Simulation summary

With hybrid DFT (HSE06), we obtain for C2H8Li2N10O3 (P-1) a computed minimum direct energy gap of 5.25 eV and a computed E_g^SOC of 5.20 eV.

Calculations on trigonal lanthanum rhodium selenide LaRhSe (#156) with DFT (r2SCAN) yield an interband ε_2 at 0.5 eV of 4.8, an interband ε_2 at 0.75 eV of 4.6, an interband ε_2 at 1 eV of 4.7, an interband ε_2 at 1.25 eV of 19, an interband ε_2 at 1.5 eV of 20 and an interband ε_2 at 2 eV of 17.